| Formula | Symmetry | System | Theory | Remark | Substitution energy [eV] |
|---|---|---|---|---|---|
| SnTe$_{4}$Ti | I$\bar{4}$ | In on the Sn site, on 1 of 5 sublattice sites | MACE-MPA-0 (machine-learned potential) | - | -0.08 |
| Mo$_{2}$NbW$_{5}$ | I4/mmm | Ti on the Nb site, on 1 of 4 sublattice sites | DFT (PBEsol) | - | -0.36 |
| GaGe$_{2}$Na$_{5}$ | P2$_{1}$/m | Pb on the Ga site, on 1 of 4 sublattice sites | DFT (PBEsol) | - | 0.88 |
| InGa2PAs2 | P3m1 | Si substituting for P (site 2 of 2), 1 in 8 | r2SCAN meta-GGA | - | 1.52 |
| C$_{3}$GeSi | Cm | P on the C site (site 6 of 6), on 1 of 18 sublattice sites | r2SCAN meta-GGA | - | -0.65 |
| In2PBi | I-42d | As substituting for Bi, 1 in 8 | r2SCAN meta-GGA | - | -0.51 |
| ordered Cd$_{0.5}$Hg$_{0.5}$Se | I$\bar{4}$2d | Br on the Se site, on 1 of 16 sublattice sites | GAM | - | -0.52 |
| HfN$_{5}$NbZr$_{3}$ | I4mm | Se on the N site (next to 4 Hf, 1 Nb and 1 Zr), on 1 of 25 sublattice sites | SevenNet-l3i5 (machine-learned potential) | - | 3.14 |
| SrCa2WN4 | Pmn21 | K substituting for Sr, 1 in 4 | DFT-LDA | doubtful: it includes the strain energy of another functional's geometry | 3.46 |
| Cu$_{4}$Nb$_{5}$Si$_{4}$ | I4/m | Pb on the Si site, on 1 of 12 sublattice sites | DFT (PBEsol) | doubtful: two programs disagree under PBEsol | 3.42 |
| Au$_{4}$Mg$_{2}$PdZn | P4/mmm | Ga on the Au site, on 1 of 16 sublattice sites | PET-OMAD-S (machine-learned potential) | - | 0.09 |
| Zr3C2Sn | P63/mmc | Sc substituting for Zr (3-fold site), 1 in 18 | MACE-MPA-0 (machine-learned potential) | - | 0.17 |
| Al$_{3}$Ga$_{2}$InSb$_{6}$ | Cm | Si on the Ga site (site 2 of 2), on 1 of 6 sublattice sites | PET-MAD-S 1.6+D3(BJ) (machine-learned potential) | - | 0.91 |
| B$_{3}$N$_{2}$P | C222 | C on the N site (site 3 of 3), on 1 of 8 sublattice sites | r2SCAN meta-GGA | - | 2.22 |
| AlO$_{4}$W | C2/m | Au on the W site, on 1 of 6 sublattice sites | optB88-vdW | doubtful: it includes the strain energy of another functional's geometry | 7.84 |
| HgNaO$_{4}$P | Cmcm | S on the O site (site 2 of 2), on 1 of 16 sublattice sites | r2SCAN+D3(BJ) | - | 2.97 |
| GeS$_{2}$ | I$\bar{4}$2d | W on the Ge site, on 1 of 10 sublattice sites | MS-B86bl | doubtful: it includes the strain energy of another functional's geometry | 1.13 |
| In5Ga2As7 | Cm | Ge substituting for Ga (site 1 of 2), 1 in 6 | DFT-LDA | doubtful: it includes the strain energy of another functional's geometry | 0.94 |
| Hf$_{2}$S$_{3}$Se$_{3}$Sn | P3m1 | Pb on the Sn site, on 1 of 4 sublattice sites | DFT (PBEsol) | doubtful: it includes the strain energy of another functional's geometry | 1.03 |
| Ba3Pd2Zn4 | C2/m | Ni substituting for Zn (next to 1 Pd and 2 Zn), 1 in 12 | DFT (PBEsol) | - | 0.43 |
| Al$_{13}$Co$_{4}$ | Pnnm | Si on the Al site (site 8 of 15), on 1 of 78 sublattice sites | DFT (PBEsol) | - | 0.35 |
| Pd$_{3}$Pt$_{2}$ | I4/mmm | Au on the Pd site (next to 8 Pd and 4 Pt), on 1 of 15 sublattice sites | DFT (PBEsol) | - | 0.02 |
| Y5P4Sb | R-3m | Si substituting for P (site 1 of 2), 1 in 12 | r2SCAN meta-GGA | - | 2.74 |
| Sc6Ru5Sn | C2/m | La substituting for Sc (9-fold site), 1 in 12 | DFT (PBEsol) | - | 1.59 |